Simulation summary

With PBEsol, we obtain for Nb solute at the Σ5(310)[001] STGB in fcc Ir (one solute atom per 0.94 nm²) (remark: the same calculation in r2SCAN missed its lab check) an E_seg at the most favorable segregation site, relative to a substitutional site in bulk Ir (negative if bound) of -0.32 eV. With RPBE, we obtain for Ag at the Ir/TiN coincidence phase boundary with (111) planes facing each other and Ti-terminated TiN (one solute atom per 1.02 nm², matched at 16:13 surface cells, rotated by 13.9°, TiN strained by 0.8% and 0.8%) (remark: not checked against measurements; an idealized interface, with no sites tried inside the TiN) an E_seg at the most favorable segregation site, relative to a substitutional site in bulk Ir (negative if bound) of -0.38 eV.